{"formula": "Co substituting for Si at the (114)[1-10] symmetric tilt grain boundary in C11b WSi2", "case": "substituting on the most open Si site, one solute atom per 0.82 nm²", "xc": "r2SCAN", "remark": "not checked against measurements; may not be fully relaxed", "segregation energy from substitutional solution in the WSi2 bulk (negative when the solute is bound) [eV]": -0.90}
{"formula": "substitutional S on Si sites at the WSi2(110)/TaN(0001) interface (tetragonal WSi2, Ta-terminated WC-type TaN)", "case": "solute replacing the most open Si atom, one per 0.71 nm², 4:9 surface-cell coincidence, 0.2° rotation, strain on TaN 3.1% and 2.3%", "xc": "r2SCAN", "remark": "not checked against measurements; an idealized interface, with no sites tried inside the TaN", "segregation energy from substitutional solution in the WSi2 bulk (negative when the solute is bound) [eV]": -0.52}